First-principles data

| crystal | method | remark | result |
|---|---|---|---|
| loss of the cyclic C(CH2CH2)CHCHCHCHCH ligand from adsorbed Ru(cyclo-C(CH2CH2)CHCHCHCHCH) to the Ru(10-15) surface, leaving Ru* | harmonic transition-state theory on optB88-vdW//rev-vdW-DF2 | the same calculation in rev-vdW-DF2 missed its lab check on barriers; the barrier may be too low, as DFT didn't follow the whole path | log10 of the forward rate constant in s⁻¹ (200 °C) 1.9; log10 of the forward rate constant in s⁻¹ (300 °C) 3.8; log10 of the forward rate constant in s⁻¹ (400 °C) 5.1; log10 of the backward rate constant in s⁻¹ (300 °C, per site at unit coverages) 5.7 |
| reaction MoO2(C2H5)Cl* + H* → MoO2Cl* + C2H6* on the Mo(110) surface | harmonic transition-state theory on r2SCAN+rVV10//rev-vdW-DF2 | the same calculation in rev-vdW-DF2 missed its lab check on barriers; further bonds break past the saddle | log10 of the forward rate constant in s⁻¹ (200 °C, per site at unit coverages) -1.7; log10 of the forward rate constant in s⁻¹ (300 °C, per site at unit coverages) 1.1; log10 of the forward rate constant in s⁻¹ (400 °C, per site at unit coverages) 3.0; log10 of the backward rate constant in s⁻¹ (300 °C, per site at unit coverages) 4.7 |
| the reaction Rh(CH2CHCH)(CO)2* → Rh(CO)2* + CH2CHCH* on Rh(111) | harmonic transition-state theory on rev-vdW-DF2 | this method missed its lab check on barriers; DFT didn't follow the whole path | log10 of the forward rate constant in s⁻¹ (200 °C) 7.0; log10 of the forward rate constant in s⁻¹ (300 °C) 8.1; log10 of the forward rate constant in s⁻¹ (400 °C) 8.9; log10 of the backward rate constant in s⁻¹ (300 °C, per site at unit coverages) 8.7 |